Computed values

FeNi3Be2 (P4/mmm), (110) surface | r2SCAN meta-GGA | surface formation energy 2.67 J m⁻²